Q: What does HISS give for interstitial H near the interface of amorphous Al2O3 on β-Ga2O3(-201) (1.1 Å into the amorphous Al2O3 from interface 2, bonded to 1 O at charge +1, bonded to 1 Ga at charge -1) (remark: one site in one model; one charge is only metastable; the H stays a proton, with its electrons on the stack's own atoms; the same calculation in HSE06 missed its lab check)?
A: The (+1/0) defect level above EV of β-Ga₂O₃ is 5.98 eV.